Calculated properties

When the Au interstitial in α-Si₃N₄ is calculated with DFT (r2SCAN), the distance from the Au atom to its nearest neighbour, N (charge +1) is 2.24 Å, the distance from the Au atom to its nearest neighbour, N (charge 0) is 2.41 Å, the distance from the Au atom to its nearest neighbour, N (charge -1) is 2.63 Å, the distance from the Au atom to its nearest neighbour, Si (charge -3) is 2.46 Å and the distance from the Au atom to its nearest neighbour, Si (charge -5) is 2.53 Å.